First-principles data

Within r²SCAN, Pd<sub>7</sub>AgSe<sub>2</sub> (No. 139) is found to have a mean interband ε″ (800–2500 nm) of 44.